Computed values

Formula, Symmetry, System, Theory, Remark, Result
Ga₃AlN₃Sb, Cm, -, DFT (PBEsol), -, Debye temperature from elastic constants 451.6 K
CdInPd₃Si, R3m, -, HSE03, -, DOS within ~0.4 eV of EF 0.350 states/eV per atom
BaZrAs₂O₈, C2/m, -, HSE06 hybrid DFT, -, V/N 16 Å3/atom
InGa6P7, R3m, at 6 GPa, r2SCAN meta-GGA, -, εs 11
ZrNbGaC, P-6m2, -, r2SCAN meta-GGA, "doubtful: the average over energy may be far from the value at the Fermi level itself, and can even change the other way", DOS within ~0.2 eV of EF 0.325 states/eV per atom
NbAu, Pmma, -, r2SCAN meta-GGA, -, λe-ph 0.427; electron mean free path at 300 K 5.496 nm
YScIn₂N₄, I4/mmm, under 8 GPa, r2SCAN meta-GGA, -, V/N 12 Å3/atom
Mo₃Co₃Al₂, R32, -, EAM (force field), -, polycrystalline shear modulus in the Voigt-Reuss-Hill approximation 50.19 GPa; isotropic Young's modulus in the Voigt–Reuss–Hill (VRH) scheme 134.4 GPa; elastic stiffness coefficient c11 218.4 GPa; elastic stiffness coefficient c12 110.7 GPa; elastic stiffness coefficient c13 106.5 GPa; elastic stiffness coefficient c33 178.0 GPa
RbNaS, P4/nmm, -, DSH, -, calculated electronic band gap 4.7 eV
Cs₂AuAs, Cmcm, +1.5% (001) biaxial strain, r2SCAN meta-GGA, -, unit cell dimension a 11.30 Å; lattice parameter b 7.935 Å; unit-cell parameter c 6.695 Å; density ρ 5.948 g/cm^3; mean NN distance 3.111 Å; shortest Au–neighbor distance in the first coordination shell 2.505 Å
Ca4S3Se, P4/mmm, -, r2SCAN meta-GGA, -, V/N 24 Å3/atom
Pd₂NiGa, P4/mmm, -, HSE06 hybrid DFT, -, calculated electronic band gap 0.0 eV